Simulation summary

Crystal  Space group  System  Method  Remark  Result
vanadium selenide (V5Se4)  I4/m  silicon dopant on a vanadium site (Si_V) (12-fold site), x_Si = 6.67%  HSE12  -  density of states within about 0.4 eV of the Fermi level 0.174 states/eV per atom
magnesium zinc telluride (MgZn3Te4)  P3m1  -  HSE06 hybrid DFT  -  formation energy -0.7 eV per atom
scandium aluminum vanadium oxide (ScAlV2O8)  I-4m2  -  r2SCAN meta-GGA  doubtful: two programs disagree under PBEsol  energy of mixing from ScVO4 and AlVO4 in the I41/amd structure 76.19 meV/atom
InAg2AsTe4  I-4  -  r2SCAN meta-GGA  -  calculated widest gap near the Fermi level 0.773 eV; calculated gap between filled and empty levels 0.773 eV
Chevrel-phase Mo6SrS8  -  phosphorus dopant on a sulfur site (PS) (3-fold site), 1 of 16 replaced  r2SCAN meta-GGA  -  density of states within about 0.4 eV of the Fermi level 0.475 states/eV per atom
In8Ga2AsP3Sb6  Pm  -  r2SCAN meta-GGA  -  energy of mixing from GaIn4As2Sb3 and GaIn4P2Sb3 in the R3m structure 0.250 meV/atom
MgCaSrAsSb  Cmc21  (100) facet, film 9.0 angstroms in thickness  r2SCAN meta-GGA  -  ionization potential 3.8 eV
BiSbTe3  P21/m  -  DFT-LDA  -  volume 32 Å³ per atom
schreibersite (NiFe2P)  -  (100) facet, film 8.9 angstroms in thickness  DFT-LDA  doubtful: it includes the strain energy of another functional's geometry  surface energy 2.9 J/m²
Ti2Ir5Rh intermetallic  I4/mmm  -  r2SCAN meta-GGA  -  density of states within about 0.4 eV of the Fermi level 0.735 states/eV per atom; energy of mixing from TiIr3 and TiRh3 in the Pm-3m structure -2.504 meV/atom
platinum palladium sulfide (PtPdS4)  P21/c  neutral sulfur monovacancy (VS) (next to 2 Pd and 1 S), pure-element reservoirs, 24-atom supercell  HSE06 hybrid DFT  doubtful: it includes the strain energy of another functional's geometry  formation energy 2.2 eV
copper phosphide (Cu2P)  -  (111) film, thickness ~12 Å, Ir replacing the outermost Cu atoms  HLE17  -  work function 5.9 eV
titanium tantalum vanadium carbide (TiTa2V3C3)  P3m1  nitrogen dopant on a carbon site (N_C) (site 2 of 3), x_N = 8.33%  optB88-vdW  -  density of states within about 0.4 eV of the Fermi level 0.630 states/eV per atom
Al2PSb  Pmn21  -  PBEsol+D3(BJ)  -  volume 24 Å³ per atom
YZr3N4  Pm-3m  neutral C interstitial, 32-atom cell, from the pure elements  LAK  doubtful: it includes the strain energy of another functional's geometry  formation energy 4.3 eV
Zr2AlC  R-3m  neutral Zr-on-Al antisite, 28-atom cell  r2SCAN meta-GGA  -  density of states within about 0.4 eV of the Fermi level 0.476 states/eV per atom